[PBEsol] karrooite (MgTi2O5) (space group Cmcm) (remark: doubtful): conduction-band effective mass = 1.77 m₀